Computed values

Compound & Case & Functional & Remark & Result \\
\hline
CO adsorbed on Al/Ni-terminated NiAl(110) precovered with 8.5 CO per nm² & 0.94 nm² surface supercell & optB88-vdW//rev-vdW-DF2 & the same calculation in rev-vdW-DF2 missed its lab check on clean surfaces & Ead (negative = bound) -0.38 eV; change in adsorbate binding energy from the clean surface (positive = weakened, negative = strengthened) 0.85 eV \\
AlCl₃ adsorbed on amorphous Si₃N₄ with 4.3 F and 4.3 NH per nm² & adsorbed as the whole molecule, 0.86 per square nanometre & rev-vdW-DF2//r²SCAN+rVV10 & not checked against measurements; one small patch, and a learned potential made the glass; counts from the monomer, though the vapour can be largely dimers; the surface is metastable, as it has a lower form & energy of adsorption, negative when adsorption is favorable -1.55 eV \\
Ru(EtCp)2 adsorbed on fluorinated α-Al2O3(0001), with 15.3 bridging F per nm² & adsorbed as the whole molecule, 0.73 per square nanometre & rev-vdW-DF2//r²SCAN+rVV10 & not checked against measurements & energy of adsorption, negative when adsorption is favorable -0.55 eV \\
POF₃/Ru(0001) adsorption system & - & r²SCAN+rVV10//rev-vdW-DF2 & the same calculation in rev-vdW-DF2 missed its lab check; some starts fell apart, so it may be short-lived & Ead (negative = bound) -1.06 eV; energy of formation from H₂O(g), PH₃(g), HF(g) and H₂(g) -3.10 eV \\
CH₃C(CH₂)CH₃* on γ-TiAl(110) with Al termination & - & optB88-vdW//rev-vdW-DF2 & the same calculation in rev-vdW-DF2 missed its lab check & Ead (negative = bound) -0.58 eV; formation energy relative to CH₄(g) and H₂(g) 2.69 eV \\
Zr(NMe2)4 adsorbed on chlorinated monoclinic HfO2(-111), with 2.3 terminal Cl and 6.9 bridging Cl per nm² & adsorbed as the whole molecule, 0.76 per square nanometre & HSE06-D3//r²SCAN+rVV10 & not checked against measurements & energy of adsorption, negative when adsorption is favorable -0.95 eV \\
NH3 adsorbed on Si-terminated hexagonal MoSi2(10-11) & - & optB88-vdW//rev-vdW-DF2 & the same calculation in rev-vdW-DF2 missed its lab check & Ead (negative = bound) -0.91 eV \\
CH₃CCH adsorbed on the Al/Sc termination of Al₃Sc(111) & - & RPBE//rev-vdW-DF2 & the same calculation in rev-vdW-DF2 missed its lab check & Ead (negative = bound) -1.42 eV; formation energy relative to CH₄(g) and H₂(g) 3.54 eV \\
XeF₂ adsorbed on hydroxylated α-cristobalite SiO₂(101) with 4.9 single Si–OH groups per nm² & adsorbed as the whole molecule, 0.61 per square nanometre & r²SCAN+rVV10 & this method missed its lab check; at best metastable, as a reacted form is lower in r2SCAN+rVV10 & energy of adsorption, negative when adsorption is favorable -0.63 eV \\
GaMe3 adsorbed on fluorinated bixbyite Y2O3(111), with 3.1 bridging F per nm² & adsorbed as the whole molecule, 0.52 per square nanometre & HSE06-D3//r²SCAN+rVV10 & not checked against measurements & energy of adsorption, negative when adsorption is favorable -1.99 eV \\
SiMe3(OEt) adsorbed on 4H-SiC(0001), with one OH on each top Si atom & adsorbed as the whole molecule, 1.02 per square nanometre & ωB97M-V//r²SCAN+rVV10 & not checked against measurements; an idealized termination & energy of adsorption, negative when adsorption is favorable -0.64 eV \\
AlCl3 adsorbed on Si(111), with one OH on each top Si atom & coverage 0.87 per nm², intact & CCSD(T)-corrected RPA+rSE//r²SCAN+rVV10 & not checked against measurements; an idealized termination; counts from the monomer, though the vapour can be largely dimers & energy of adsorption, negative when adsorption is favorable -1.83 eV \\
Ti(N(CH3)2)2Cl2 adsorbed on N/Ti-terminated TiN(100) & - & rev-vdW-DF2 & this method missed its lab check & Ead (negative = bound) -3.38 eV; formation energy with Ti(s), CH₄(g), NH₃(g), HCl(g) and H₂(g) as reference species -3.34 eV \\
Al(acac)(CH₃)₂/Mo(111) adsorption complex & acac: acetylacetonate & optB88-vdW//rev-vdW-DF2 & the same calculation in rev-vdW-DF2 missed its lab check & Ead (negative = bound) -2.96 eV; ΔEf [Al(s), CH₄(g), H₂O(g), H₂(g) reference] 1.35 eV \\
HBr on freestanding 1L-WS₂ & adsorbed as the whole molecule, 0.72 per square nanometre & ωB97M-V//r²SCAN+rVV10 & not checked against measurements & energy of adsorption, negative when adsorption is favorable -0.18 eV \\
CH-precovered Ir(111) (7.8 CH per nm²) with adsorbed C₂H₂ & 1.03 nm² surface supercell & r²SCAN+rVV10//rev-vdW-DF2 & the same calculation in rev-vdW-DF2 missed its lab check on clean surfaces & Ead (negative = bound) -2.56 eV; change in adsorbate binding energy from the clean surface (positive = weakened, negative = strengthened) 0.82 eV \\